DFT results

formula	symmetry	functional	density of states within about 0.4 eV of the Fermi energy [states/eV per atom]	spin polarisation of the electronic states near the Fermi level [%]	largest local spin magnetic moment μ_spin [μB]
La2MnAu3Ge4	P-4m2, #115	vdW-DF-C09	0.460	-18.52	3.812